Computed values

r2SCAN0 gives ordered GeSe$_{0.5}$Te$_{0.5}$ (space group Cm) ((001) in-plane biaxial strain of -1.5%) a computed band gap of 1.34 eV.
r2SCAN-L predicts that SnTi$_2$Se$_6$ (space group C2/m) (remark: doubtful: the gap is so narrow that the bands may be crossed or inverted) has a computed band gap of 0.12 eV.